{"formula": "ZnInAlTeSe3", "sg": "#1", "xc": "r2SCAN+rVV10", "magnitude of CQ(In) [MHz]": 28.5, "max. NQR freq. (In) [MHz]": 4.38, "Vzz at the Al nucleus [×10²¹ V/m²]": 0.27, "Al-site field-gradient asymmetry parameter": 0.45, "magnitude of CQ(Al) [MHz]": 0.943, "max. NQR freq. (Al) [MHz]": 0.273}
{"formula": "CrTi2(PO4)3", "sg": "#15", "xc": "r2SCAN+U", "magnitude of CQ(Ti) [MHz]": 27.4, "max. NQR freq. (Ti) [MHz]": 5.81}
{"formula": "BaLa2Cr2TiO9", "sg": "Cmmm", "xc": "r2SCAN+U", "magnitude of CQ(La) [MHz]": 15.8, "max. NQR freq. (La) [MHz]": 3.22, "Vzz at the Cr nucleus [×10²¹ V/m²]": 0.61, "Cr-site field-gradient asymmetry parameter": 0.28, "magnitude of CQ(Cr) [MHz]": 2.22, "max. NQR freq. (Cr) [MHz]": 1.12}
{"formula": "Li2TaNbSe4", "sg": "#187", "xc": "r2SCAN", "magnitude of CQ(Ta) [MHz]": 612, "max. NQR freq. (Ta) [MHz]": 131, "Vzz at the Nb nucleus [×10²¹ V/m²]": -3.21, "Nb-site field-gradient asymmetry parameter": 0.00, "magnitude of CQ(Nb) [MHz]": 24.8, "max. NQR freq. (Nb) [MHz]": 4.14}
{"formula": "C13H10ClNO", "sg": "P-1", "xc": "r2SCAN+rVV10", "magnitude of CQ(N) [MHz]": 3.63, "max. NQR freq. (N) [MHz]": 2.96, "Vzz at the Cl nucleus [×10²¹ V/m²]": 34.6, "Cl-site field-gradient asymmetry parameter": 0.10, "magnitude of CQ(Cl) [MHz]": 68.3, "max. NQR freq. (Cl) [MHz]": 34.2}
{"formula": "Ta4NbGeB2", "sg": "#140", "xc": "r2SCAN", "magnitude of CQ(Nb) [MHz]": 68.9, "max. NQR freq. (Nb) [MHz]": 11.5, "Vzz at the Ge nucleus [×10²¹ V/m²]": 3.14, "Ge-site field-gradient asymmetry parameter": 0.00, "magnitude of CQ(Ge) [MHz]": 14.9, "max. NQR freq. (Ge) [MHz]": 2.48}
{"formula": "Lu2GeBr2", "sg": "#166", "xc": "r2SCAN+rVV10", "magnitude of CQ(Ge) [MHz]": 0.265, "max. NQR freq. (Ge) [MHz]": 0.044, "Vzz at the Br nucleus [×10²¹ V/m²]": -2.61, "Br-site field-gradient asymmetry parameter": 0.00, "magnitude of CQ(Br) [MHz]": 19.5, "max. NQR freq. (Br) [MHz]": 9.75}
{"formula": "Sc2MgCBi", "sg": "#123", "xc": "r2SCAN", "magnitude of CQ(Bi) [MHz]": 130, "max. NQR freq. (Bi) [MHz]": 21.6}